1. VMoTa$_{2}$S$_{8}$ (space group Pmm2, #25), neutral hydrogen interstitial defect (H$_{\mathrm{i}}$), 24-atom supercell, referenced to the pure elements: r²SCAN+D3(BJ) energy of formation 0.00 eV
2. Al$_{6}$PAs$_{5}$ (space group C222, #21), neutral vacant aluminum site (Va$_{\mathrm{Al}}$) (next to 4 As), 48-atom supercell, referenced to the pure elements: DFT (LDA) (remark: doubtful: it includes the strain energy of another functional's geometry) energy of formation 4.51 eV
3. Pt$_{4}$ScCa$_{2}$Si$_{3}$ (space group C222, #21), neutral vacant silicon site (Va$_{\mathrm{Si}}$) (5-fold site), 30-atom supercell, referenced to the pure elements: DFT-PBEsol energy of formation 2.33 eV
4. RbPb2Br5 (space group I4/mcm), neutral Pb vacancy, 32-atom cell, from the pure elements: r²SCAN+rVV10 energy of formation 4.44 eV
5. SnTi$_{2}$ZrSe$_{8}$ (space group C2/m, #12), neutral antisite tin on the titanium sublattice (Sn$_{\mathrm{Ti}}$), 36-atom supercell, referenced to the pure elements: PET-MAD-S 1.6 (machine-learned potential) (remark: doubtful: it includes the strain energy of another functional's geometry) energy of formation 2.80 eV
6. Ta4VMoC4 (space group P-1), neutral C vacancy (next to 1 Mo, 3 Ta and 2 V), 30-atom cell, from the pure elements: DFT-PBEsol energy of formation 0.54 eV
7. Ba₂Cu₂Se₅Th (space group No. 12), neutral Cu(Se) (site 1 of 3), 30-atom host supercell, chemical potentials taken from the elemental phases: DFT-PBEsol energy of formation 3.73 eV
8. W2S2SeTe (space group P3m1), neutral S vacancy (site 1 of 4), 36-atom cell, from the pure elements: r²SCAN+rVV10 energy of formation 3.97 eV
9. Ba6Ag5Ga (space group C2/m), neutral Ag vacancy (site 3 of 3), 24-atom cell, from the pure elements: PET-OMat-S (machine-learned potential) energy of formation 0.53 eV
10. AlGaPAs (space group P3m1, #156), neutral antisite aluminum on the phosphorus sublattice (Al$_{\mathrm{P}}$), 36-atom supercell, referenced to the pure elements: PBEsol+D3(BJ) (remark: doubtful: it includes the strain energy of another functional's geometry) energy of formation 3.88 eV
11. InRh$_{8}$Ca$_{3}$ (space group Cm, #8), neutral vacant calcium site (Va$_{\mathrm{Ca}}$) (next to 3 Ca, 1 In and 12 Rh), 36-atom supercell, referenced to the pure elements: hybrid DFT (HSE06) (remark: doubtful: it includes the strain energy of another functional's geometry) energy of formation 2.78 eV
12. Al$_{2}$CuMo$_{5}$ (space group P$\bar{4}$m2, #115), neutral vacant aluminum site (Va$_{\mathrm{Al}}$), 32-atom supercell, referenced to the pure elements: DFT (r2SCAN) energy of formation 3.38 eV
13. CuZr$_{2}$As$_{4}$ (space group P$\bar{4}$m2, #115), neutral krypton interstitial defect (Kr$_{\mathrm{i}}$), 28-atom supercell, referenced to the pure elements: PET-OMat-S (machine-learned potential) energy of formation 5.25 eV
14. SnGe$_{8}$C (space group Cm, #8), neutral germanium self-interstitial (Ge$_{\mathrm{i}}$), 30-atom supercell, referenced to the pure elements: MACE-MPA-0 (machine-learned potential) energy of formation -0.85 eV
15. YLaGeSe (space group R3m, #160), neutral antisite germanium on the selenium sublattice (Ge$_{\mathrm{Se}}$), 28-atom supercell, referenced to the pure elements: r²SCAN+SOC (remark: doubtful: it includes the strain energy of another functional's geometry) energy of formation 3.47 eV
16. BiSn$_{3}$Rh$_{4}$Sr$_{2}$ (space group P$\bar{4}$m2, #115), neutral vacant rhodium site (Va$_{\mathrm{Rh}}$) (site 1 of 3), 30-atom supercell, referenced to the pure elements: DFT-PBEsol energy of formation 0.80 eV